Computed values

Crystal & Case & Theory & Remark & Result \\
\hline
perovskite-structured LaScO$_{3}$ & (001) thin film at a biaxial misfit strain of 0%, Pnma symmetry & r²SCAN+rVV10 & not checked against measurements & share of O in the valence band edge 0.95; share of Sc in the conduction band edge 0.58; share of La in the conduction band edge 0.38 \\
ZrO$_{2}$ (polar orthorhombic Pca2₁) doped with Al on 6.25% of the cation sublattice and charge-balanced by vacancies on 1.56% of O sites & (111) film with ε$_{xx}$ = ε$_{yy}$ = +1% in the film plane, one Zr$_{30}$Al$_{2}$O$_{63}$ SQS supercell, homogeneous reversal via space group Pbcm, O atoms traversing the cation planes & DFT (LDA) & the same calculation in r2SCAN+rVV10 missed its lab check; real films switch at far lower fields & intrinsic coercive field from the path's steepest slope (forward) 16.7 MV/cm; intrinsic coercive field from the path's steepest slope (backward) 15.4 MV/cm \\
gas-phase reaction Si(CH3)3(OC(CF3)(CHC(CF3)(O))) → Si(CH3)2(OC(CF3)(CHC(CF3)(O))) + CH3 & - & optB88-vdW//PBE0-D3(BJ) & - & reaction enthalpy at 298 K 144.8 kJ/mol \\
Si–Ge bond-breaking reaction of water with SiH$_{2}$(GeH$_{3}$)-GeH$_{3}$ (a cluster mimicking SiGe) promoted by aqueous ethane-1,2-diamine & 3 added explicit waters, c(etchant) = 1 mol/L, along the associative path & ωB97M-V/SMD//B3LYP-D4 & this method missed its lab check & Gibbs energy of the reactant complex relative to the separated reactants (25 °C) 22.7 kJ/mol; Gibbs energy of the first transition state relative to the separated reactants (Si-O forms, 25 °C) 69.5 kJ/mol; Gibbs energy of the first intermediate relative to the separated reactants (adduct, 25 °C) 44.5 kJ/mol; Gibbs energy of the second intermediate relative to the separated reactants (with the bond broken and a new group on the center, 25 °C) 35.2 kJ/mol; Gibbs energy of the third transition state relative to the separated reactants (H transfer, 25 °C) 47.0 kJ/mol; Gibbs energy of the product complex relative to the separated reactants (25 °C) -32.5 kJ/mol \\
surface Si vacancy on Si-terminated TiSi$_{2}$(111) (C54 structure) & top atoms shifted to the lowest form found in the cut's own cell, with a the shortest axis and c the longest & RPBE + transition-state theory with r²SCAN vibrations & the same calculation in r2SCAN missed its lab check on pure metals' adatoms; its lowest form is 2 × Si vacancy plus Si adatom; a lower path may exist; a lower form of the defect may exist; the path runs obliquely to this direction & log10 of the defect's own diffusion coefficient in cm²/s at 300 °C (along [-110]) -9.8; log10 of the surface mass-transport diffusivity δD in cm³/s at 100 °C (along [-110], stoichiometric crystal) -28.4; log10 of the surface mass-transport diffusivity δD in cm³/s at 300 °C (along [-110], stoichiometric crystal) -22.1; log10 of the surface mass-transport diffusivity δD in cm³/s at 400 °C (along [-110], stoichiometric crystal) -20.4 \\
amorphous oxide with a metal composition of In:Ga:Zn = 1:2:1 & O atom (bonded to 2 Ga and 1 Zn; 2.91 Å from the defect) at an O vacancy holding one H (charge -1; as H on metal; the missing O was bonded to 1 Ga and 3 Zn; nearest metals Zn at 1.7 Å, Zn at 1.8 Å, Zn at 2.3 Å, Ga at 2.8 Å and In at 3.5 Å) & DFT-r2SCAN & such values missed their lab check; a learned potential made the glass; metals trap two of the electrons, and in HSE06 such forms are almost never as stable as charge +1 & quadrupole coupling C_Q of ¹⁷O 5.18 MHz; field-gradient asymmetry η 0.51 \\
bare RuAl(110) & surface Al atom (bonded to 6 Ru and 3 Al, and to 2 Si of the adsorbate; level with the adsorbate-free surface's top heavy atom) beside reacted trisilylamine (split into H4NSi3 (on Al and Ru) and 5 × H (on Ru)), coverage 1.00 per nm² & r²SCAN on r²SCAN+rVV10 geometries & other products may be lower & Bader charge of Al (ground state) 2.01 e; Bader charge of Al (with the core hole, counting its charge) 0.59 e \\
the gas-phase oxidative addition PtCl2(CO)2 + HCl → PtHCl3(CO)2 & - & r²SCAN-D4//ωB97X-D3(BJ) & the same calculation in ωB97M-V missed its lab check on activation energies & activation enthalpy at 298 K (from separated reactants, singlet path) 190.8 kJ/mol \\